First-principles data

| Crystal | Symmetry | Case | Method | Remark | Result |
|---|---|---|---|---|---|
| diamond cubic Si | Fd-3m | Au on Si's site next to interstitial F, net spin 2 μB at charge 0 and 1 μB at charge -1 | HISS | it has rearranged away from the named sites; the spin is unsure; such values missed their lab check | structural relaxation energy of the q = 0 state from the atomic positions of the q = -1 state 0.26 eV; structural relaxation energy of the q = -1 state from the atomic positions of the q = 0 state 0.20 eV |
| alpha-quartz SiO2 | P3221 | interstitial Pt, net spin 0 μB at charge 0 and 1 μB at charge -1 | r2SCAN meta-GGA | one charge is never the lowest (negative U); from an extrapolated curve; such values missed their lab check | structural relaxation energy of the q = -1 state from the atomic positions of the q = 0 state 2.12 eV |
| wurtzite gallium(III) nitride | - | Si atom occupying a N lattice site, spin magnetic moments of 0 and 1 μB in charge states +3 and +2, respectively | r2SCAN meta-GGA | it has rearranged away from the named sites; one charge is never the lowest (negative U); the same atoms are lower as another defect; such values missed their lab check | structural relaxation energy of the q = +3 state from the atomic positions of the q = +2 state 0.57 eV; Huang–Rhys S of the final charge state +3 after a vertical transition at the geometry of charge state +2 21; ħΩ (charge +3, +3/+2 configuration coordinate) 21 meV; structural relaxation energy of the q = +2 state from the atomic positions of the q = +3 state 0.60 eV; Huang–Rhys S of the final charge state +2 after a vertical transition at the geometry of charge state +3 22; ħΩ (charge +2, +3/+2 configuration coordinate) 22 meV |
| monoclinic HfO2 | P21/c | Br on O's site, on the O site with 3 Hf neighbours at a mean 2.08 Å, net spin 1 μB at charge +2 and 0 μB at charge +1 | HSE06 hybrid DFT | it has rearranged away from the named sites; one charge is never the lowest (negative U); from an extrapolated curve; such values missed their lab check | structural relaxation energy of the q = +2 state from the atomic positions of the q = +1 state 1.14 eV; Huang–Rhys S of the final charge state +2 after a vertical transition at the geometry of charge state +1 43 |
| beta-trisilicon tetranitride | - | vacancy–Ge complex (Vac<sub>N</sub>–Ge<sub>Si</sub>), 3-fold Si-coordinated N site, mean distance 1.73 Å, total magnetic moment 0 μB for q = +1 and 1 μB for q = 0, metastable configuration for q = +1 | r2SCAN meta-GGA | such values missed their lab check | structural relaxation energy of the q = +1 state from the atomic positions of the q = 0 state 0.94 eV; Huang–Rhys S of the final charge state +1 after a vertical transition at the geometry of charge state 0 22; ħΩ (charge +1, +1/0 configuration coordinate) 36 meV; structural relaxation energy of the q = 0 state from the atomic positions of the q = +1 state 0.97 eV; Huang–Rhys S of the final charge state 0 after a vertical transition at the geometry of charge state +1 21; ħΩ (charge 0, +1/0 configuration coordinate) 38 meV |
| ordered Hf<sub>0.5</sub>Zr<sub>0.5</sub>O<sub>2</sub> | Pc | Mg atom occupying a Hf lattice site, spin magnetic moments of 1 and 0 μB in charge states -1 and -2, respectively | r2SCAN meta-GGA | one charge is never the lowest (negative U); from an extrapolated curve; such values missed their lab check | structural relaxation energy of the q = -1 state from the atomic positions of the q = -2 state 0.82 eV; Huang–Rhys S of the final charge state -1 after a vertical transition at the geometry of charge state -2 21 |
| 4H-carborundum | P6<sub>3</sub>mc | Ir interstitial, spin state with total moment 1 μB for defect charge +2 and 0 μB for defect charge +1, metastable form of the defect at charge +2 | r2SCAN meta-GGA | one charge is never the lowest (negative U); such values missed their lab check | structural relaxation energy of the q = +2 state from the atomic positions of the q = +1 state 0.34 eV; Huang–Rhys S of the final charge state +2 after a vertical transition at the geometry of charge state +1 9.4; ħΩ (charge +2, +2/+1 configuration coordinate) 29 meV; structural relaxation energy of the q = +1 state from the atomic positions of the q = +2 state 0.40 eV; Huang–Rhys S of the final charge state +1 after a vertical transition at the geometry of charge state +2 10; ħΩ (charge +1, +2/+1 configuration coordinate) 34 meV |
| InGaZnO<sub>4</sub> (indium gallium zinc oxide) | P2/m | vacancy–N complex (Vac<sub>O</sub>–N<sub>O</sub>), ordered cations, at the O sites with nearest neighbours 2 Ga + 2 Zn (d<sub>avg</sub> = 1.99 Å) and 2 Ga + 2 Zn (d<sub>avg</sub> = 1.99 Å), spin moment 1 μB in the +2 charge state and 0 μB in the +1 charge state, with the +2 state in a metastable geometry | r2SCAN meta-GGA | the pair isn't bound at some charges; one charge would lose its carrier to a band; from an extrapolated curve; such values missed their lab check | structural relaxation energy of the q = +2 state from the atomic positions of the q = +1 state 0.57 eV; Huang–Rhys S of the final charge state +2 after a vertical transition at the geometry of charge state +1 16 |